DFT results

Compound  Space group  Case  Method  Remark  Result
γ′-TiCo3  -  -3% biaxial strain in the (110) plane  DFT-PBEsol  doubtful  density of states within about 0.2 eV of the Fermi energy 1.281 states/eV per atom; E(ε) − E(0) 16.88 meV atom⁻¹
Mg3CdZn2S6  Cm  -  PET-OMAD-S (machine-learned potential)  -  ΔE_f -1.08 eV atom⁻¹